{"formula": "rhombohedral LaLuAl2O6", "sg": "R3, rhombohedral", "case": "+0.5% biaxial strain parallel to (0001)", "xc": "PBE", "remark": "doubtful", "harmonic average of the effective mass of holes over crystal directions [m_0]": 0.982}
{"formula": "rhombohedral AlZnInO4", "sg": "R3m, rhombohedral", "case": "using the ScZnInO4 cell parameters", "xc": "r2SCAN", "calculated minimum direct band gap [eV]": 1.998}
{"formula": "CrTaTe4", "sg": "P2/m", "case": "spins alternating (001) planes", "xc": "vdW-DF-cx", "remark": "doubtful: it includes the strain energy of another functional's geometry", "ΔE vs. ferromagnetic start [meV per Cr atom]": -2.45}
{"formula": "monoclinic Cu2GeS3", "sg": "Cc", "case": "-1% biaxial strain in the (001) plane", "xc": "PBEsol", "volume per atom [Å³/atom]": 17.7}
{"formula": "monoclinic TaNbO5", "sg": "Pm, monoclinic", "case": "uniaxial [001] strain of -1%", "xc": "PBEsol", "d_max from O to its first coordination shell [angstrom]": 2.152, "mean ε_trans [%]": 0.407}
{"formula": "orthorhombic TlSbZr2O6", "sg": "Amm2, orthorhombic", "xc": "MACE-MPA-0 (machine-learned potential)", "volume per atom [Å³/atom]": 15.1}
{"formula": "monoclinic ScBN2", "sg": "Cm, monoclinic", "case": "-1% biaxial strain parallel to (001)", "xc": "PBE", "CBM effective mass [m_0]": 0.80}
{"formula": "cubic perovskite CsCdF3", "xc": "SevenNet-0 (machine-learned potential)", "enthalpy of formation [eV per atom]": -2.44}
{"formula": "HfSe2", "case": "2D form, both in-plane lattice constants changed by -0.8%", "xc": "LDA", "ionisation energy [eV]": 5.48}
{"formula": "In4TeSeS2", "sg": "P3m1", "xc": "SevenNet-0+D3(BJ) (machine-learned potential)", "volume per atom [Å³/atom]": 28.7}
{"formula": "trigonal LiAg2F6", "sg": "P321, trigonal", "xc": "PBEsol", "enthalpy of formation [eV per atom]": -1.47}
{"formula": "orthorhombic RuV2WO10", "sg": "Pmn2_1, orthorhombic", "case": "+2% biaxial strain parallel to (001)", "xc": "PET-OMat-S (machine-learned potential)", "volume per atom [Å³/atom]": 17.0}
{"formula": "rhombohedral Mg2ZrGeO6", "sg": "R3, rhombohedral", "xc": "vdW-DF-cx", "CBM effective mass [m_0]": 0.54}
{"formula": "trigonal Cu2InAlO4", "sg": "P-3m1, trigonal", "case": "-0.8% biaxial strain parallel to (0001)", "xc": "PBE", "CBM effective mass [m_0]": 0.53}
{"formula": "MnFe2Pt4Ni5", "sg": "P4mm", "case": "+3% uniaxial strain along [001]", "xc": "r2SCAN", "N(E) within ~0.4 eV of EF [states/eV per atom]": 0.554, "degree of spin polarisation around EF [%]": -39.50, "largest on-site spin moment [μ_B]": 3.814}
{"formula": "hexagonal Sc3NTe3", "sg": "P-62m, hexagonal", "xc": "LDA", "N(E) within ~0.2 eV of EF [states/eV per atom]": 0.120}
{"formula": "Hg2SSe", "sg": "R3m", "xc": "PET-OMat-S (machine-learned potential)", "volume per atom [Å³/atom]": 28.9}
{"formula": "rhombohedral CdZnSe2", "sg": "R-3m, rhombohedral", "xc": "LDA", "volume per atom [Å³/atom]": 19.9}
{"formula": "orthorhombic BaPbSn2O6", "sg": "Pmm2, orthorhombic", "xc": "MACE-MPA-0 (machine-learned potential)", "volume per atom [Å³/atom]": 14.5}
{"formula": "PtSe2", "case": "sheet, -0.75% biaxial strain in its plane", "xc": "PBEsol", "⟨dNN⟩ [angstrom]": 2.492, "thickness d from the bottommost to the topmost atom [angstrom]": 2.626, "d_min(Pt–first shell) [angstrom]": 2.492, "d_max from Pt to its first coordination shell [angstrom]": 2.492}
{"formula": "Hf2Zr3O10", "sg": "C2/m", "xc": "PBE", "volume per atom [Å³/atom]": 11.1}
{"formula": "Si4C3Ge", "sg": "Cm", "xc": "PET-OMAD-S (machine-learned potential)", "volume per atom [Å³/atom]": 12.4}
{"formula": "WMo2Si6", "sg": "C222", "xc": "PBE", "remark": "without LO-TO splitting", "highest optical phonon frequency at Γ [cm-1]": 413}
{"formula": "tetragonal NaKNiF4", "sg": "I4mm, tetragonal", "xc": "MACE-MPA-0 (machine-learned potential)", "volume per atom [Å³/atom]": 14.8}